Simulation summary

r2SCAN predicts that the lithium uranium sulfide Li₃US₄ (I4/mmm) has an electron density of states mass of 7.3 m_e, an effective density of conduction states at 300 K of 4.9e+20 per cm³, a distance to the next conduction band of its spin of 0.00 eV, a hole density of states mass of 36 m_e, an effective density of valence states at 300 K of 5.3e+21 per cm³ and a distance to the next valence band of its spin of 0.09 eV.
r2SCAN predicts that the V-Ni-Zn compound V₃Ni₁₂Zn (P4/mmm) has a volume of 10.9 Å³/atom.
r2SCAN gives Nb2InB (P63/mmc) a shear modulus of 92.5 GPa, a Young's modulus of 231 GPa, a Poisson ratio of 0.25, a density of 7.83 g/cm³, a hydrostatic bulk modulus of 153 GPa and a universal anisotropy index of 0.08.
r2SCAN+rVV10 gives C24H24I2S2Si2 (P-1) a mean Bader charge (Si) of 2.93 e, a mean Bader charge (C) of -0.31 e, a mean Bader charge (H) of 0.03 e, a mean Bader charge (S) of 0.21 e and a mean Bader charge (I) of 0.11 e.
HSE06 gives SrSb₂S₄ (Cc) a theoretical least direct gap of 2.37 eV, a theoretical band gap with spin-orbit coupling of 2.22 eV and a theoretical least direct gap with spin-orbit coupling of 2.30 eV.
r2SCAN predicts that KNb4O6 (P4/mmm) has a field gradient Vzz (K) of 0.09 ×10²¹ V/m², a field gradient's asymmetry (K) of 0.00, a quadrupole coupling size (K) of 0.126 MHz and a highest NQR line (K) of 0.063 MHz.
HSE06 gives the rubidium silver yttrium chloride Rb₂AgYCl₆ (P2₁/c) a theoretical least direct gap of 5.62 eV and a theoretical band gap with spin-orbit coupling of 5.25 eV.
r2SCAN gives the Pd-Au-Al compound Pd₁₄AuAl (Amm2) a field gradient Vzz (Al) of -0.73 ×10²¹ V/m², a field gradient's asymmetry (Al) of 0.96, a quadrupole coupling size (Al) of 2.58 MHz and a highest NQR line (Al) of 0.688 MHz.
r2SCAN gives the silver bismuth oxide AgBi₃O₆ (P2₁/c) an energy above hull of 38 meV/atom, a cohesive energy of 3.65 eV/atom, a density of 9.30 g/cm³ and a formation energy with spin-orbit coupling of -0.841 eV/atom.
r2SCAN+U predicts that the manganese vanadium fluoride MnVF₆ (P1̄) has a net moment of 0.00 μB/atom.
r2SCAN+rVV10 predicts that C12H10Cl2N2S2 (P21/c) has a mean Bader basin volume (C) of 10.2 Å³, a mean Bader basin volume (H) of 7.1 Å³, a mean Bader basin volume (N) of 17.2 Å³, a mean Bader basin volume (S) of 25.2 Å³ and a mean Bader basin volume (Cl) of 28.6 Å³.
r2SCAN+rVV10 gives PtTiS4 (P2/m) a hole mass (at 8° from [10−1]) of 0.91 m_e, a hole mass (along b) of 1.3 m_e and a hole mass (at 9° from [101]) of 1.4 m_e.
r2SCAN+rVV10 gives SrAg2Sb2 (P4/nmm) an energy of formation of -0.49 eV/atom.
r2SCAN predicts that the Ir-Pd-Pt compound IrPdPt (C2/m) has a mean Bader basin volume (Ir) of 15.1 Å³, a mean Bader basin volume (Pd) of 13.6 Å³ and a mean Bader basin volume (Pt) of 15.5 Å³.
r2SCAN+rVV10 gives C₂₂H₂₂CoN₄O₆ (P1̄) a bulk over shear modulus of 2.58, a longitudinal sound speed of 3.96 km/s, a transverse sound speed of 2.00 km/s, a mean sound speed of 2.24 km/s, a Debye temperature of 312 K and a minimum lattice thermal conductivity of 0.97 W/(m K).
r2SCAN shifted to the HSE06 gap + SOC gives BaSr4U3O14 (Cmce) a refractive index at 589 nm (along a) of 1.98, a refractive index at 589 nm (along b) of 1.99 and a refractive index at 589 nm (along c) of 1.99.